First-principles data

polar orthorhombic (Pca21) Hf0.75Zr0.25O2 with uncompensated vacancies on 4.69% of the O sites (stress-free, one quasi-random Hf24Zr8O61 cell, uniform polarization reversal with the polar and spacer layers swapping roles) was studied in LDA (remark: not checked against measurements; an electronic state is unsure), where its energy difference between the reversed and initial states at fixed dopant positions equals 8.9 meV per formula unit.

atomic phosphorus overlayer on the ruthenium (0001) surface (supercell area of 1.02 nm²) was studied in rev-vdW-DF2, where its eΦ at an adsorbate coverage of 13.8 per nm² equals 5.31 eV, its Δq_Bader per adsorbate (mean, negative for electron gain) at 13.8 nm⁻² equals 0.01 e, its eΦ at an adsorbate coverage of 15.7 per nm² equals 5.22 eV and its Δq_Bader per adsorbate (mean, negative for electron gain) at 15.7 nm⁻² equals 0.02 e.

Within detailed balance with unit sticking on rev-vdW-DF2, AlCl on the (111) surface of nickel (remark: this method missed its lab check on binding energies) is found to have a log10 k_des(200 °C) in s⁻¹ of -14.9, a log10 k_des(300 °C) in s⁻¹ of -9.7 and a log10 k_des(400 °C) in s⁻¹ of -5.9.

(Be, Hf)-codoped w-GaN with Be on 12.5% and Hf on 12.5% of cation sites (fully relaxed, single Ga36Be6Hf6N48 SQS, single domain) was studied in LDA (remark: not checked against measurements), where its elastic stiffness constant C11 equals 324 GPa, its elastic stiffness constant C12 equals 140 GPa, its elastic stiffness constant C13 equals 125 GPa, its elastic stiffness constant C33 equals 292 GPa and its elastic stiffness constant C44 equals 87 GPa.